First-principles data

In<sub>2</sub>CaBa<sub>2</sub>P<sub>4</sub> (C2/m), calculated at 300 K | r2SCAN+rVV10 | median mean free path Λ of thermal energy carriers: 27 nm | median group velocity v<sub>g</sub> of the heat carriers: 2.1 km/s | median lifetime of heat-carrying phonons: 12 ps
Sn<sub>2</sub>CdMgP<sub>4</sub> (I-4), conduction-band electrons | r2SCAN + SOC | maximum S²σ/τ at 300 K for abs(S) ≥ 100 μV/K: 1.4 ×10¹⁰ W/(m K² s)
Hf<sub>5</sub>Ge<sub>3</sub> (P6<sub>3</sub>/mcm), calculated at 300 K | r2SCAN meta-GGA | 50% thermal conductivity accumulation frequency at 100 nm grain size: 71 cm^-1 | 90% thermal conductivity accumulation frequency at 100 nm grain size: 158 cm^-1
Ba<sub>2</sub>P<sub>7</sub>I (P2<sub>1</sub>/m), calculated at 300 K | r2SCAN+rVV10 | a-axis phonon thermal conductivity κ<sub>ph</sub>: 1.4 W/(m·K) | b-direction phonon thermal conductivity k<sub>ph</sub>: 1.4 W/(m·K) | lattice thermal conductivity along the c axis: 1.4 W/(m·K)